| compound | space group | theory | modulus of rigidity (G) [GPa] | tensile modulus [GPa] |
|---|---|---|---|---|
| Heusler SnTiRu2 | Fm-3m | DFT (r2SCAN) | 123 | 312 |